Calculated properties

TiNbB₂ in Amm2, (010)-oriented surface, 9.8 Å slab by DFT-PBEsol => vacuum work function 3.9 eV
PbSnSTe in Pmmn, (100)-oriented surface, 6.5 Å slab by DFT (r2SCAN) => vacuum work function 4.1 eV
SnPbGe₂ in R3m, (112̄0)-oriented surface, 6.7 Å slab by DFT-PBE => vacuum work function 4.6 eV
S phase (MgCuAl₂), (001)-oriented surface, 7.0 Å slab by DFT-PBE => vacuum work function 3.9 eV
anatase IrO2 in I41/amd, (001) surface, 7.2 Å film by DFT-PBEsol => vacuum work function 5.0 eV
RuAsP in Pmn2₁, (100)-oriented surface, 7.3 Å slab by DFT-PBEsol => vacuum work function 4.6 eV
CoP in Pnma, (100)-oriented surface, 7.5 Å slab by vdW-DF2 => vacuum work function 5.1 eV
TiNbRu₂ in P4/mmm, (110)-oriented surface, 4.3 Å slab by DFT-PBEsol => vacuum work function 4.4 eV
LuNi₂B₂C in I4/mmm, (100)-oriented surface, 5.1 Å slab by DFT-PBE => vacuum work function 4.1 eV
TiVC₂ in P4/mmm, (110)-oriented surface, 12.6 Å slab by DFT (r2SCAN) => vacuum work function 4.1 eV
TiNiSi in P4/nmm, (001)-oriented surface, 12.4 Å slab by DFT-PBEsol => vacuum work function 3.3 eV
TiMo₂VTe₈ in Pm, 2D sheet, number of layers: 2 by DFT (LDA) (remark: doubtful) => vacuum work function 5.0 eV
L11 NiCu in R3̄m, (101̄0)-oriented surface, 4.3 Å slab by DFT-PBEsol => vacuum work function 4.9 eV
MnPtSb in F4̄3m, (110)-oriented surface, 11.0 Å slab by DFT-PBE => vacuum work function 4.5 eV
LaCu₂Ge₂ in I4/mmm, (100)-oriented surface, 8.4 Å slab by DFT-PBE => vacuum work function 3.9 eV
C54 TiGe₂, (100)-oriented surface, 6.2 Å slab by DFT (LDA) => vacuum work function 4.3 eV
bcc Sr, (001)-oriented surface, 7.0 Å slab by DFT (LDA) (remark: doubtful) => vacuum work function 2.7 eV [experiment: Sr (Fm-3m): work function 2.74 eV (mean of literature values, surface cleanliness less certain)]
MoFeP in Pnma, (100)-oriented surface, 8.8 Å slab by DFT-PBE (remark: doubtful) => vacuum work function 4.8 eV
C11b WSi₂, (001)-oriented surface, 15.7 Å slab by DFT (r2SCAN) => vacuum work function 4.6 eV [experiment: WSi2 (I4/mmm): work function 4.7 eV (approximate mid-value of reported values)]
TiS2, Sb substituting for Ti in a sheet, 1 in 12 by DFT (LDA) => vacuum work function 6.0 eV
Hf₄PdCd in C2/m, (100)-oriented surface, 5.9 Å slab by DFT-PBEsol => vacuum work function 3.3 eV
NbP2 in C2/m, (100) surface, 7.7 Å film by rev-vdW-DF2 => vacuum work function 4.0 eV
AuAgIn in R3m, (112̄0)-oriented surface, 4.7 Å slab by DFT (r2SCAN) => vacuum work function 4.7 eV
Fe3Ni2 in I4/mmm, (110) surface, 7.1 Å film by DFT-PBE => vacuum work function 4.5 eV